Simulation summary

Task: estimate the ωB97M-V/SMD//B3LYP-D4 with no outer waters result for the aqueous [CdF4]²⁻ ion (singlet, tetrahedral structure).
Answer: Wiberg bond order from Cd to F 0.16